carbon diselenide (Pa-3, cubic) by SCAN (remark: doubtful: it includes the strain energy of another functional's geometry) -> ΔE relative to R-3c 936.4 meV per atom
nickel carbide (P6_322, hexagonal) by RPA@r²SCAN -> ΔE relative to R-3c -2.24 meV per atom
beta-gallium oxide (C2/m, monoclinic) by MACE-MPA-0 (machine-learned potential) -> ΔE relative to R-3c -28.20 meV per atom
cubic perovskite RbPbCl3 (Pm-3m) by SG4 -> ΔE relative to R-3c 26.66 meV per atom
alpha-nitrogen (Pa-3, cubic), initialized in the P213 phase by LAK (remark: doubtful: it includes the strain energy of another functional's geometry) -> ΔE relative to R-3c -0.45 meV per atom
yttrium orthoferrite (P4mm, tetragonal) by MACE-MPA-0 (machine-learned potential) (remark: not the ground state) -> ΔE relative to R-3c 127.8 meV per atom
carbon dioxide (P4_2/mnm, tetragonal), initial space group P42/mnm by r²SCAN+rVV10 -> ΔE relative to R-3c -0.97 meV per atom
Be2KBO3F2 (R32, rhombohedral), R32 starting configuration by rSCAN (remark: doubtful: it includes the strain energy of another functional's geometry) -> ΔE relative to R-3c 0.010 meV per atom
bismuth nickelate (Pm-3m, cubic) by SCAN (remark: doubtful: it includes the strain energy of another functional's geometry) -> ΔE relative to R-3c 79.66 meV per atom
NiLaO3 (Imma, orthorhombic) by LAK (remark: doubtful: it includes the strain energy of another functional's geometry) -> ΔE relative to R-3c 0.19 meV per atom